{"formula": "gaseous Ga(NMe2)3", "case": "name: tris(dimethylamido)gallium", "xc": "B2GP-PLYP-D3(BJ)//ωB97X-D3(BJ)", "remark": "not checked against measurements", "adiabatic ionisation potential (AIP) [eV]": 7.28, "adiabatic electron affinity (AEA) [eV]": 0.04, "negative-ion vertical detachment energy [eV]": 0.90}
{"formula": "gaseous Rh(CO)(NH3)", "case": "name: ammine(carbonyl)rhodium", "xc": "ωB97M-V//ωB97X-D3(BJ)", "remark": "not checked against measurements; a ground state's spin is unsure", "adiabatic ionisation potential (AIP) [eV]": 6.77}
{"formula": "gaseous BCl(NHMe)", "case": "name: chloro(methylamido)boron", "xc": "ωB97M-V//ωB97X-D3(BJ)", "remark": "not checked against measurements", "adiabatic ionisation potential (AIP) [eV]": 6.47}
{"formula": "gaseous CH3CCl2", "xc": "ωB97M-V//ωB97X-D3(BJ)", "remark": "not checked against measurements", "adiabatic ionisation potential (AIP) [eV]": 7.56}
{"formula": "gaseous RhCl2", "case": "name: rhodium dichloride", "xc": "ωB97M-V//ωB97X-D3(BJ)", "remark": "not checked against measurements; a ground state's spin is unsure", "adiabatic ionisation potential (AIP) [eV]": 10.34}
{"formula": "gaseous RhCl2(OH)", "case": "name: dichloro(hydroxo)rhodium", "xc": "B2GP-PLYP-D3(BJ)//ωB97X-D3(BJ)", "remark": "not checked against measurements; a ground state's spin is unsure", "adiabatic ionisation potential (AIP) [eV]": 9.59, "adiabatic electron affinity (AEA) [eV]": 3.43}
{"formula": "gaseous IrS2", "case": "name: iridium disulfide", "xc": "B2GP-PLYP-D3(BJ)//ωB97X-D3(BJ)", "remark": "not checked against measurements; a ground state's spin is unsure", "adiabatic IE with rearrangement upon ionization [eV]": 9.24}
{"formula": "gaseous BMe2(NEt2)", "case": "name: (diethylamino)dimethylborane", "xc": "B2GP-PLYP-D3(BJ)//ωB97X-D3(BJ)", "remark": "not checked against measurements", "adiabatic ionisation potential (AIP) [eV]": 8.21}
{"formula": "gaseous ZnEt(OH2)", "case": "name: aqua(ethyl)zinc", "xc": "ωB97M-V//ωB97X-D3(BJ)", "remark": "not checked against measurements", "adiabatic ionisation potential (AIP) [eV]": 5.43}
{"formula": "gaseous Rh(NMe2)3", "case": "name: tris(dimethylamido)rhodium", "xc": "ωB97M-V//ωB97X-D3(BJ)", "remark": "not checked against measurements; a structure keeps a stray imaginary mode", "adiabatic ionisation potential (AIP) [eV]": 6.84}
{"formula": "gaseous SF4Cl", "case": "name: chlorotetrafluorosulfur", "xc": "B2GP-PLYP-D3(BJ)//ωB97X-D3(BJ)", "adiabatic ionisation potential (AIP) [eV]": 9.36, "adiabatic electron affinity (AEA) [eV]": 4.35}
{"formula": "gaseous Ir(Me-amd)2", "case": "name: bis(N,N'-dimethylacetamidinato)iridium", "xc": "r2SCAN-D4//ωB97X-D3(BJ)", "remark": "not checked against measurements; a ground state's spin is unsure", "adiabatic ionisation potential (AIP) [eV]": 5.64}
{"formula": "gaseous C2F5", "case": "name: pentafluoroethyl radical", "xc": "B2GP-PLYP-D3(BJ)//ωB97X-D3(BJ)", "adiabatic ionisation potential (AIP) [eV]": 9.29, "adiabatic electron affinity (AEA) [eV]": 1.80}
{"formula": "gaseous ReO2Me", "case": "name: methyldioxorhenium", "xc": "PBE0-D3(BJ)//ωB97X-D3(BJ)", "remark": "not checked against measurements", "adiabatic ionisation potential (AIP) [eV]": 8.84, "electron affinity (vertical) [eV]": 1.46, "adiabatic electron affinity (AEA) [eV]": 2.08, "negative-ion vertical detachment energy [eV]": 2.28}
{"formula": "gaseous AlEtCl2", "case": "name: dichloro(ethyl)aluminium", "xc": "r2SCAN-D4//ωB97X-D3(BJ)", "adiabatic ionisation potential (AIP) [eV]": 9.24}
{"formula": "gaseous Se(CF3)2", "case": "name: bis(trifluoromethyl)selenium", "xc": "ωB97M-V//ωB97X-D3(BJ)", "remark": "not checked against measurements", "adiabatic ionisation potential (AIP) [eV]": 10.11, "adiabatic electron affinity (AEA) [eV]": 0.77, "negative-ion vertical detachment energy [eV]": 2.79}
{"formula": "gaseous PHBr2", "case": "name: dibromophosphine", "xc": "ωB97M-V//ωB97X-D3(BJ)", "remark": "not checked against measurements", "adiabatic ionisation potential (AIP) [eV]": 9.40, "electron affinity (vertical) [eV]": 0.00, "adiabatic electron affinity (AEA) [eV]": 1.56, "negative-ion vertical detachment energy [eV]": 3.78}
{"formula": "gaseous CHI2", "case": "name: diiodomethyl radical", "xc": "ωB97M-V//ωB97X-D3(BJ)", "adiabatic ionisation potential (AIP) [eV]": 7.82}
{"formula": "gaseous AsBr3", "case": "name: arsenic tribromide", "xc": "r2SCAN-D4//ωB97X-D3(BJ)", "remark": "not checked against measurements", "adiabatic ionisation potential (AIP) [eV]": 9.59, "electron affinity (vertical) [eV]": 0.76, "adiabatic electron affinity (AEA) [eV]": 2.10, "negative-ion vertical detachment energy [eV]": 3.67}
{"formula": "gaseous CF3CH2OH", "case": "name: 2,2,2-trifluoroethanol", "xc": "r2SCAN-D4//ωB97X-D3(BJ)", "adiabatic ionisation potential (AIP) [eV]": 10.59}
{"formula": "gaseous S2", "case": "name: disulfur", "xc": "B2GP-PLYP-D3(BJ)//ωB97X-D3(BJ)", "adiabatic ionisation potential (AIP) [eV]": 9.37, "adiabatic electron affinity (AEA) [eV]": 1.57}
{"formula": "gaseous CH2Br", "case": "name: bromomethyl radical", "xc": "r2SCAN-D4//ωB97X-D3(BJ)", "adiabatic ionisation potential (AIP) [eV]": 8.79}
{"formula": "gaseous CCl2Br", "case": "name: bromodichloromethyl radical", "xc": "ωB97M-V//ωB97X-D3(BJ)", "adiabatic ionisation potential (AIP) [eV]": 7.91}
{"formula": "gaseous Co(O)H", "case": "name: hydridooxocobalt", "xc": "B2GP-PLYP-D3(BJ)//ωB97X-D3(BJ)", "remark": "not checked against measurements", "adiabatic IE with rearrangement upon ionization [eV]": 6.87, "electron affinity (vertical) [eV]": 1.98, "adiabatic electron affinity (AEA) [eV]": 1.98, "negative-ion vertical detachment energy [eV]": 2.73}